[HSE] oxygen vacancy with an added hydrogen atom near the interface of amorphous SiO2 deposited on β-Ga2O3(-201), depth 1.0 Å in β-Ga2O3 (from interface 1) (remark: one site in one model; this method missed its lab check): Fermi-contact term A_iso for Ga-69, atom of highest spin density, q = 0 = 5907.1 MHz